- abhurite (Sn21O6(OH)14Cl16): r2SCAN nearest neighbours (O–H) 0.97 Å, nearest neighbours (Sn–O) 2.12 Å, nearest neighbours (H–Cl) 2.31 Å, nearest neighbours (Sn–Cl) 2.54 Å
- Pm6US12 (space group R-3, rhombohedral): r²SCAN+rVV10 nearest neighbours (U–S) 2.55 Å, nearest neighbours (Pm–S) 2.74 Å
- SrAg2TiS4 (space group I222): r2SCAN nearest neighbours (Ti–S) 2.28 Å, nearest neighbours (Ag–S) 2.48 Å, nearest neighbours (Sr–S) 3.18 Å
- Gd3NiGa5 (space group P-62m, hexagonal): r2SCAN nearest neighbours (Ni–Ga) 2.66 Å, nearest neighbours (Ga–Ga) 2.72 Å, nearest neighbours (Gd–Ni) 2.79 Å
- C11H11CdN3O8 (space group P-1, triclinic): r²SCAN+rVV10 nearest neighbours (O–H) 0.97 Å, nearest neighbours (N–H) 1.02 Å, nearest neighbours (C–H) 1.08 Å, nearest neighbours (O–N) 1.22 Å, nearest neighbours (C–O) 1.26 Å, nearest neighbours (C–N) 1.33 Å
- C3H2Cl3N3 (space group P21/c, monoclinic): r²SCAN+rVV10 nearest neighbours (H–N) 1.02 Å, nearest neighbours (C–N) 1.17 Å, nearest neighbours (C–C) 1.54 Å, nearest neighbours (C–Cl) 1.76 Å
- MnCo2 (space group I4/mmm, tetragonal): r2SCAN nearest neighbours (Co–Co) 2.39 Å, nearest neighbours (Mn–Co) 2.53 Å
- C9H9NO2 (space group P-1, triclinic): r²SCAN+rVV10 nearest neighbours (H–N) 1.01 Å, nearest neighbours (C–H) 1.08 Å, nearest neighbours (C–O) 1.23 Å, nearest neighbours (C–C) 1.38 Å
- LaYMg (space group C2/m): r2SCAN nearest neighbours (Mg–Mg) 3.01 Å, nearest neighbours (Y–Mg) 3.37 Å, nearest neighbours (La–Mg) 3.49 Å
- ThSnI6 (space group P-31c, trigonal): r²SCAN+rVV10 nearest neighbours (Th–I) 3.07 Å, nearest neighbours (Sn–I) 3.16 Å
- BaNiCuSb2 (space group I-4m2, tetragonal): r2SCAN nearest neighbours (Cu–Sb) 2.59 Å, nearest neighbours (Ni–Sb) 2.59 Å, nearest neighbours (Ba–Sb) 3.59 Å
- Sr12InGa6 (space group Im-3, cubic): r2SCAN nearest neighbours (Ga–Ga) 2.49 Å, nearest neighbours (Sr–Ga) 3.23 Å, nearest neighbours (Sr–In) 3.92 Å
- C8H14CuN4O8 (space group P21/c): r²SCAN+rVV10 nearest neighbours (Cu–N) 1.96 Å
- BiAl(PO4)2 (space group C2/m): r2SCAN nearest neighbours (P–O) 1.50 Å, nearest neighbours (Al–O) 1.81 Å, nearest neighbours (Bi–O) 2.40 Å
- NiRhVS4 (space group Imma, orthorhombic): r2SCAN nearest neighbours (Ni–S) 2.19 Å, nearest neighbours (V–S) 2.38 Å, nearest neighbours (Rh–S) 2.39 Å
- K3PbCu2F9 (space group P-3m1): r2SCAN nearest neighbours (Cu–F) 1.99 Å, nearest neighbours (Pb–F) 2.38 Å, nearest neighbours (K–F) 2.74 Å
- ErU2O2S3 (space group I4/mmm, tetragonal): r2SCAN nearest neighbours (U–O) 2.34 Å, nearest neighbours (Er–S) 2.67 Å
- SrRhSi (space group P213, cubic): r2SCAN nearest neighbours (Rh–Si) 2.32 Å, nearest neighbours (Sr–Rh) 3.01 Å
- Ra3Fe3TaSi2O14 (space group P321, trigonal): r²SCAN+U nearest neighbours (Si–O) 1.60 Å, nearest neighbours (Fe–O) 1.87 Å, nearest neighbours (Ta–O) 1.99 Å, nearest neighbours (Ra–O) 2.77 Å
- V3Ni4P4 (space group Pm, monoclinic): r2SCAN nearest neighbours (Ni–P) 2.19 Å, nearest neighbours (V–P) 2.34 Å
- BaPd2Ga2Al (space group Cmcm, orthorhombic): r2SCAN nearest neighbours (Pd–Ga) 2.56 Å, nearest neighbours (Pd–Al) 2.58 Å, nearest neighbours (Ba–Al) 3.42 Å
- NdYBr5 (space group P21/m): r²SCAN+rVV10 nearest neighbours (Y–Br) 2.86 Å, nearest neighbours (Nd–Br) 2.98 Å
- YSi (space group P21/m, monoclinic): r2SCAN nearest neighbours (Si–Si) 2.48 Å, nearest neighbours (Y–Si) 2.95 Å
- TaAgAl2 (space group P4/mmm): r2SCAN nearest neighbours (Ag–Ag) 2.84 Å, nearest neighbours (Al–Al) 2.84 Å, nearest neighbours (Ta–Ta) 2.84 Å